Calculated properties

At the DFT-PBEsol level, RuCu5Pd3 (Imm2) shows a net magnetization of 0.1 Bohr magnetons per atom. At the r2SCAN+SOC level, MnIn (P4/mmm) shows a net magnetization of 1.9 Bohr magnetons per atom. At the DFT-r2SCAN level, Mo3Co3Ni2 (Pmm2) (remark: doubtful) shows an atomic volume of 13 Å³/atom. At the DFT-PBEsol level, InZr4TiN4 (Cm) shows an atomic volume of 14 Å³/atom. At the DFT-PBEsol level, Mn3Fe3PdNi (Cmcm) (at 3 gigapascals) shows a net magnetization of 2.0 Bohr magnetons per atom. According to DFT-HSE06, Co11Si5 (Pm-3m) has a density of states within about 0.4 eV of the Fermi energy of 0.134 states/eV per atom, a spin polarization near E_F of 49.21 % and a largest atomic spin magnetic moment of 2.234 μB. According to DFT-PBEsol, Ru3AgCu4 (P2/m) has an atomic volume of 13 Å³/atom. At the rVV10 level, C4H5BrN2O (P-1) (remark: without LO-TO splitting) shows an ω_max(Γ) of 3489 cm^-1. According to DFT-PBEsol, Zn2Hg2SSe3 (R3m) has a formation energy per atom of -0.4 eV per atom. At the PET-OMat-S (machine-learned potential) level, TaPd2Cu (P4/mmm) (remark: without LO-TO splitting) shows an ω_max(Γ) of 209 cm^-1. According to DFT-r2SCAN, Mn8C (Fm-3m) (remark: doubtful) has an atomic volume of 12 Å³/atom. According to DFT-PBEsol, TiIrCoRu (F-43m) (remark: doubtful: the cell is unstable against strain in DFT) has a C11 of 131.9 GPa, a C12 of 279.2 GPa and a C44 of -15.32 GPa. At the GAM level, Mg2CdSnSe4 (Pmm2) shows an atomic volume of 25 Å³/atom. According to DFT-r2SCAN, Ga13P2 (R-3m) has a density of states within about 0.4 eV of the Fermi energy of 0.381 states/eV per atom. According to DFT-HSE06, MgGaAlSe2TeS (P1) (ordered, space group P1, 50% unlike pairs) has a calculated electronic band gap of 2.6 eV. At the DFT-PBEsol level, MnGe4S5 (I4) (antiferromagnetic order between adjacent (110) planes) (remark: doubtful) shows an energy difference ΔE with respect to the ferromagnetically initialised state of 16.27 meV per Mn atom.